La2InSn3Al4 (Amm2), on the lattice of La2InGa3Al4 by GGA-PBEsol (remark: without LO-TO splitting) → highest optical phonon frequency at Γ 366 cm⁻¹
trigonal Zn2Rh3Sb (P-3m1) by HSE (remark: without LO-TO splitting) → highest optical phonon frequency at Γ 206 cm⁻¹